Q: What does PBE+D3(BJ) give for a sheet of BiSbSeTe2 (remark: doubtful)?
A: The electron affinity is 4.46 eV.

Task: estimate the DFT-HSE06 result for an ultrathin sheet of WS₂ (tungsten disulphide) (biaxial in-plane strain ε = +1%).
Answer: electron affinity 4.17 eV

Q: What does WC give for an ultrathin sheet of PtS₂Se₂Ti (remark: doubtful)?
A: The electron affinity is 4.78 eV.

Q: What does PBE0@PBE give for an ultrathin sheet of Hf₃S₄Se₂ (uniaxially strained in-plane by +1%, normal to a shortest lattice vector, remaining dimensions unchanged)?
A: The electron affinity is 4.34 eV.